PaZn3 intermetallic (P63/mmc, no. 194) was studied in r²SCAN, where its total magnetic moment per atom equals 0.00 μ_B/atom.